Compound & Space group & System & Method & Lattice constant a [Å] & Lattice constant b [Å] & Lattice constant c [Å] & Mean distance from the doped site to its 2 nearest neighbours [Å] & Change in volume per atom [%] \\
\hline
SrCu2O3 & Cmmm & Cl substituting for O (6-fold site), 1 in 18 & DFT-r2SCAN & 3.975 & 11.62 & 3.565 & 2.169 & 4.067 \\